Relaxed structures from a DFT study of Cr at the Σ3 (112)[1-10] symmetric tilt grain boundary in fcc Rh

They can include metastable forms and reference structures, such as a clean host or a free molecule. Learned potentials proposed many of the starting structures, and made any amorphous part.

A slab (CrRh127, net moment 1.2 μB), relaxed in r2SCAN with the first 24 atoms held:
128
Lattice="5.3749 6.5829 0 -5.3749 6.5829 0 0 0 36.99" pbc="T T F"
Rh -4.706 7.118 16.522
Rh -2.018 7.118 16.522
Rh 0.669 7.118 16.522
Rh 3.356 7.118 16.522
Rh -0.675 2.756 17.149
Rh 2.013 2.756 17.149
Rh -0.675 9.339 17.149
Rh 2.013 9.339 17.149
Rh -2.019 4.884 17.958
Rh 0.669 4.884 17.958
Rh 3.357 4.884 17.958
Rh 0.669 11.467 17.958
Rh 0.669 1.593 19.028
Rh -2.018 8.175 19.028
Rh 0.669 8.175 19.028
Rh 3.356 8.175 19.028
Rh -3.362 6.047 19.837
Rh -0.675 6.047 19.837
Rh 2.013 6.048 19.837
Rh 4.7 6.047 19.837
Rh -2.019 3.826 20.464
Rh 0.669 3.826 20.464
Rh -2.018 10.409 20.464
Rh 0.669 10.409 20.464
Rh -3.363 5.002 6.496
Rh -0.676 5.002 6.496
Rh 2.012 5.002 6.496
Rh -0.676 11.585 6.496
Rh -4.708 7.144 7.215
Rh -2.021 7.144 7.214
Rh 0.667 7.144 7.214
Rh 3.354 7.144 7.214
Rh -0.676 2.735 7.859
Rh 2.011 2.735 7.859
Rh -0.676 9.318 7.859
Rh 2.011 9.318 7.859
Rh -2.019 4.939 8.713
Rh 0.668 4.939 8.713
Rh 3.355 4.939 8.713
Rh 0.668 11.522 8.713
Rh -3.364 7.162 9.508
Rh -0.676 7.162 9.508
Rh 2.011 7.162 9.508
Rh 4.699 7.162 9.508
Rh -2.019 2.761 10.219
Rh 0.668 2.761 10.219
Rh -2.019 9.344 10.219
Rh 0.669 9.344 10.219
Rh -3.362 4.942 11.011
Rh -0.675 4.942 11.011
Rh 2.013 4.942 11.011
Rh -0.675 11.525 11.011
Rh -4.706 7.134 11.807
Rh -2.019 7.134 11.807
Rh 0.669 7.134 11.807
Rh 3.356 7.134 11.807
Rh -0.675 2.757 12.542
Rh 2.013 2.757 12.542
Rh -0.675 9.34 12.542
Rh 2.013 9.34 12.542
Rh -2.019 4.953 13.347
Rh 0.669 4.953 13.348
Rh 3.356 4.953 13.347
Rh 0.668 11.536 13.348
Rh -3.363 7.14 14.148
Rh -0.675 7.14 14.148
Rh 2.012 7.14 14.148
Rh 4.7 7.14 14.148
Rh -2.019 2.742 14.848
Rh 0.669 2.742 14.849
Rh -2.019 9.325 14.848
Rh 0.669 9.325 14.849
Rh -3.362 4.951 15.678
Rh -0.675 4.951 15.678
Rh 2.013 4.951 15.678
Rh -0.675 11.534 15.678
Rh -0.674 1.659 21.309
Rh -3.361 8.242 21.306
Rh -0.676 8.242 21.306
Rh 2.011 8.242 21.309
Rh -4.704 6.032 22.137
Rh -2.019 6.036 22.14
Rh 0.667 6.032 22.137
Rh 3.356 6.034 22.14
Rh -0.676 3.85 22.837
Rh 2.013 3.847 22.838
Rh -0.674 10.43 22.838
Rh 2.013 10.433 22.837
Rh 0.665 1.662 23.628
Rh -2.019 8.243 23.643
Rh 0.672 8.245 23.628
Rh 3.356 8.245 23.64
Rh 2.009 6.047 24.445
Rh 4.704 6.047 24.446
Rh -3.359 6.051 24.449
Rh -0.678 6.05 24.449
Rh -2.018 3.833 25.173
Rh 0.669 3.841 25.18
Rh -2.018 10.419 25.179
Rh 0.669 10.424 25.18
Rh -0.673 1.648 25.974
Rh -3.352 8.234 25.989
Rh -0.685 8.234 25.989
Rh 2.01 8.231 25.975
Rh 3.356 6.05 26.766
Rh -4.694 6.061 26.762
Rh -2.019 6.075 26.796
Rh 0.657 6.061 26.762
Rh -0.675 3.87 27.473
Rh 2.018 3.859 27.477
Rh -0.682 10.442 27.478
Rh 2.012 10.453 27.474
Rh 0.685 1.648 28.27
Rh 0.652 8.231 28.271
Rh 3.356 8.23 28.271
Cr -2.019 8.263 28.311
Rh -3.362 6.027 29.116
Rh -0.677 6.027 29.116
Rh 2.006 6.024 29.116
Rh 4.704 6.025 29.115
Rh -2.02 3.849 29.761
Rh 0.675 3.837 29.772
Rh -2.02 10.424 29.76
Rh 0.659 10.42 29.773
Rh -0.676 1.702 30.485
Rh -3.335 8.28 30.457
Rh -0.703 8.28 30.457
Rh 2.014 8.286 30.484

A slab (CrRh127, net moment 2 μB), relaxed in r2SCAN with the first 24 atoms held:
128
Lattice="5.3749 6.5829 0 -5.3749 6.5829 0 0 0 36.99" pbc="T T F"
Rh -4.706 7.118 16.522
Rh -2.018 7.118 16.522
Rh 0.669 7.118 16.522
Rh 3.356 7.118 16.522
Rh -0.675 2.756 17.149
Rh 2.013 2.756 17.149
Rh -0.675 9.339 17.149
Rh 2.013 9.339 17.149
Rh -2.019 4.884 17.958
Rh 0.669 4.884 17.958
Rh 3.357 4.884 17.958
Rh 0.669 11.467 17.958
Rh 0.669 1.593 19.028
Rh -2.018 8.175 19.028
Rh 0.669 8.175 19.028
Rh 3.356 8.175 19.028
Rh -3.362 6.047 19.837
Rh -0.675 6.047 19.837
Rh 2.013 6.048 19.837
Rh 4.7 6.047 19.837
Rh -2.019 3.826 20.464
Rh 0.669 3.826 20.464
Rh -2.018 10.409 20.464
Rh 0.669 10.409 20.464
Rh -3.363 5.002 6.496
Rh -0.675 5.002 6.496
Rh 2.012 5.002 6.496
Rh -0.675 11.585 6.496
Rh -4.708 7.143 7.215
Rh -2.021 7.143 7.215
Rh 0.667 7.143 7.215
Rh 3.354 7.143 7.215
Rh -0.676 2.734 7.86
Rh 2.012 2.734 7.86
Rh -0.676 9.317 7.86
Rh 2.012 9.317 7.86
Rh -2.019 4.939 8.713
Rh 0.668 4.939 8.713
Rh 3.355 4.939 8.713
Rh 0.668 11.522 8.713
Rh -3.364 7.162 9.509
Rh -0.676 7.162 9.508
Rh 2.011 7.162 9.509
Rh 4.699 7.162 9.508
Rh -2.019 2.76 10.22
Rh 0.669 2.76 10.22
Rh -2.019 9.343 10.22
Rh 0.669 9.343 10.22
Rh -3.362 4.941 11.011
Rh -0.675 4.941 11.011
Rh 2.013 4.941 11.011
Rh -0.675 11.524 11.011
Rh -4.706 7.134 11.807
Rh -2.019 7.134 11.807
Rh 0.669 7.134 11.807
Rh 3.356 7.134 11.807
Rh -0.675 2.757 12.543
Rh 2.013 2.757 12.542
Rh -0.675 9.339 12.542
Rh 2.013 9.339 12.542
Rh -2.019 4.953 13.348
Rh 0.669 4.952 13.348
Rh 3.356 4.952 13.348
Rh 0.669 11.535 13.348
Rh -3.362 7.14 14.148
Rh -0.675 7.14 14.148
Rh 2.012 7.14 14.148
Rh 4.7 7.139 14.148
Rh -2.018 2.741 14.848
Rh 0.669 2.742 14.849
Rh -2.019 9.325 14.848
Rh 0.669 9.325 14.848
Rh -3.362 4.951 15.678
Rh -0.675 4.951 15.679
Rh 2.013 4.951 15.678
Rh -0.675 11.533 15.678
Rh -0.675 1.66 21.31
Rh -3.362 8.24 21.307
Rh -0.675 8.245 21.311
Rh 2.012 8.24 21.307
Rh -4.706 6.031 22.139
Rh -2.019 6.034 22.138
Rh 0.669 6.034 22.137
Rh 3.356 6.031 22.139
Rh -0.675 3.849 22.842
Rh 2.006 3.847 22.824
Rh -0.675 10.431 22.844
Rh 2.019 10.43 22.824
Rh 0.671 1.66 23.64
Rh -2.017 8.245 23.639
Rh 0.666 8.245 23.64
Rh 3.354 8.243 23.64
Rh -3.363 6.047 24.448
Rh -0.674 6.038 24.442
Rh 2.014 6.047 24.448
Rh 4.7 6.04 24.448
Rh -2.023 3.843 25.182
Rh 0.673 3.843 25.181
Rh -2.008 10.425 25.193
Rh 0.658 10.425 25.193
Rh -0.675 1.648 25.973
Rh -3.353 8.246 25.967
Rh -0.675 8.249 25.979
Rh 2.004 8.245 25.967
Rh -4.719 6.033 26.774
Rh 3.369 6.033 26.774
Rh -2.022 6.053 26.767
Rh 0.672 6.053 26.767
Rh -0.676 3.869 27.477
Rh 2.028 3.87 27.478
Cr -0.676 10.443 27.506
Rh 1.995 10.453 27.479
Rh 0.669 1.647 28.266
Rh -2.016 8.245 28.259
Rh 0.664 8.245 28.26
Rh 3.355 8.229 28.266
Rh -3.375 6.02 29.125
Rh -0.675 6.026 29.113
Rh 2.024 6.019 29.126
Rh 4.699 6.024 29.111
Rh -2 10.437 29.746
Rh 0.647 10.437 29.746
Rh -2.019 3.849 29.766
Rh 0.666 3.849 29.766
Rh -0.675 1.727 30.491
Rh -3.359 8.287 30.48
Rh -0.676 8.294 30.481
Rh 2.008 8.287 30.48

A slab (CrRh127, net moment 3.1 μB), relaxed in r2SCAN with the first 24 atoms held:
128
Lattice="5.3749 6.5829 0 -5.3749 6.5829 0 0 0 36.99" pbc="T T F"
Rh -4.706 7.118 16.522
Rh -2.018 7.118 16.522
Rh 0.669 7.118 16.522
Rh 3.356 7.118 16.522
Rh -0.675 2.756 17.149
Rh 2.013 2.756 17.149
Rh -0.675 9.339 17.149
Rh 2.013 9.339 17.149
Rh -2.019 4.884 17.958
Rh 0.669 4.884 17.958
Rh 3.357 4.884 17.958
Rh 0.669 11.467 17.958
Rh 0.669 1.593 19.028
Rh -2.018 8.175 19.028
Rh 0.669 8.175 19.028
Rh 3.356 8.175 19.028
Rh -3.362 6.047 19.837
Rh -0.675 6.047 19.837
Rh 2.013 6.048 19.837
Rh 4.7 6.047 19.837
Rh -2.019 3.826 20.464
Rh 0.669 3.826 20.464
Rh -2.018 10.409 20.464
Rh 0.669 10.409 20.464
Rh -3.363 5.002 6.496
Rh -0.675 5.002 6.496
Rh 2.012 5.002 6.496
Rh -0.675 11.584 6.496
Rh -4.708 7.143 7.215
Rh -2.021 7.143 7.215
Rh 0.667 7.143 7.215
Rh 3.354 7.143 7.215
Rh -0.676 2.734 7.86
Rh 2.012 2.734 7.86
Rh -0.676 9.317 7.86
Rh 2.012 9.317 7.859
Rh -2.019 4.939 8.713
Rh 0.668 4.939 8.713
Rh 3.356 4.939 8.713
Rh 0.668 11.521 8.713
Rh -3.364 7.162 9.508
Rh -0.676 7.162 9.508
Rh 2.011 7.162 9.508
Rh 4.699 7.162 9.508
Rh -2.019 2.76 10.22
Rh 0.669 2.76 10.22
Rh -2.019 9.343 10.22
Rh 0.669 9.343 10.22
Rh -3.362 4.941 11.011
Rh -0.675 4.941 11.011
Rh 2.013 4.941 11.011
Rh -0.675 11.524 11.011
Rh -4.706 7.133 11.807
Rh -2.019 7.133 11.807
Rh 0.669 7.133 11.807
Rh 3.356 7.133 11.807
Rh -0.675 2.756 12.543
Rh 2.013 2.756 12.543
Rh -0.675 9.339 12.542
Rh 2.013 9.339 12.542
Rh -2.019 4.952 13.348
Rh 0.669 4.952 13.348
Rh 3.356 4.952 13.348
Rh 0.669 11.535 13.348
Rh -3.362 7.139 14.148
Rh -0.675 7.139 14.148
Rh 2.013 7.14 14.148
Rh 4.7 7.14 14.148
Rh -2.019 2.741 14.848
Rh 0.669 2.741 14.848
Rh -2.019 9.324 14.848
Rh 0.669 9.324 14.848
Rh -3.362 4.951 15.678
Rh -0.675 4.95 15.678
Rh 2.013 4.95 15.678
Rh -0.675 11.533 15.678
Rh -0.675 1.658 21.308
Rh -3.362 8.241 21.308
Rh -0.675 8.241 21.308
Rh 2.012 8.241 21.308
Rh -4.707 6.032 22.134
Rh -2.019 6.033 22.136
Rh 0.67 6.032 22.134
Rh 3.356 6.031 22.135
Rh -0.675 3.847 22.837
Rh 2.014 3.846 22.836
Rh -0.676 10.429 22.836
Rh 2.013 10.43 22.837
Rh 0.669 1.658 23.639
Rh -2.019 8.244 23.642
Rh 0.668 8.241 23.639
Rh 3.356 8.241 23.642
Rh -3.363 6.048 24.441
Rh -0.674 6.048 24.44
Rh 2.013 6.045 24.443
Rh 4.7 6.045 24.443
Rh -2.019 3.844 25.177
Rh 0.664 3.842 25.162
Rh -2.019 10.427 25.183
Rh 0.673 10.425 25.162
Rh -0.673 1.652 25.975
Rh -3.361 8.234 25.974
Rh -0.678 8.234 25.974
Rh 2.009 8.234 25.974
Rh -4.707 6.047 26.766
Rh -2.019 6.038 26.76
Rh 0.669 6.048 26.766
Rh 3.356 6.043 26.768
Rh -0.673 3.867 27.48
Rh 2.019 3.865 27.501
Rh -0.684 10.448 27.501
Rh 2.008 10.45 27.48
Rh 0.676 1.656 28.277
Rh -2.02 8.239 28.278
Rh 0.66 8.239 28.276
Rh 3.355 8.23 28.276
Rh -3.366 6.028 29.114
Rh -0.673 6.028 29.114
Rh 2.023 6.029 29.112
Rh 4.688 6.029 29.112
Rh -2.021 3.848 29.78
Rh 0.674 3.847 29.778
Cr -2.022 10.423 29.802
Rh 0.66 10.43 29.778
Rh -0.675 1.704 30.503
Rh -3.35 8.319 30.503
Rh -0.689 8.319 30.502
Rh 2.01 8.287 30.502
